Calculated properties

We ran rev-vdW-DF2//r2SCAN+rVV10 on the reaction N-H* + Si3H8 → N-SiH2(SiH3)* + SiH4 (first ligand exchange) on β-Si3N4(0001) with 6.0 NH2 and 6.0 NH per nm² (1.50 nm² cell) (remark: not checked against measurements) and found that its energy change on reactant adsorption (adsorbed minus separated) is -0.42 eV, its energy of the separated products relative to the separated reactants is -0.59 eV, its energy of reaction ΔEr at the most favourable site studied (reactants and products both separated) is -0.68 eV, its reaction energy from isolated reactants to adsorbed products (before desorption) is -0.81 eV and its ΔE for desorption of the volatile product is 0.21 eV.
When a free-standing (-111) film of 6 cation layers cut from monoclinic (P21/c) Hf0.5Zr0.5O2 (Hf and Zr in alternate planes, bare, doped with 1 Zn for Hf and 1 O vacancy per 44 Å² cell, dopants in the middle layers) is calculated with r2SCAN on r2SCAN+rVV10 geometries (remark: not checked against measurements), the E_sol (wurtzite ZnO consumed, monoclinic HfO2 released) is 2.143 eV per Zn and the absolute value of the change in the vacuum potential jump on dopant incorporation is 0.50 eV.